monoclinic Ba2SnTe3 (No. 15), hole carriers by r2SCAN+SOC -> S (300 K, doping 1e+18 cm⁻³) 685 μV/K, S (300 K, doping 1e+19 cm⁻³) 487 μV/K, S (300 K, doping 1e+20 cm⁻³) 293 μV/K, S (300 K, doping 1e+21 cm⁻³) 114 μV/K
Mg3Ta6O11 (P-3m1) by r2SCAN meta-GGA -> frequency of the highest phonon mode 728 cm^-1, frequency of the uppermost LO branch as q → 0 726 cm^-1, average phonon frequency 357 cm^-1, Debye temperature from the mean phonon frequency 685 K, max. phononic bandgap width 0 cm^-1, zero-point energy correction 66.4 meV/atom
triclinic MnAl2Se3S (No. 1), at 300 K by r2SCAN meta-GGA -> phonon thermal conductivity in the a direction inside one 100 nm grain 3.2 W/(m K), κL ∥ b (within one 100 nm grain) 3.3 W/(m K), intragrain lattice thermal conductivity along c for a grain size of 100 nm 4.0 W/(m K)
rhombohedral GaRhO3 (No. 148) by r2SCAN meta-GGA -> ε(0) 13.4